compound	space group	system	method	E_g (PBEsol-1/2 on As 4p, I 5p) [eV]
ordered Cd0.5Zn1.5AsI	C2	shells: As 4p I 5p	PBEsol-1/2 on As 4p and I 5p	2.13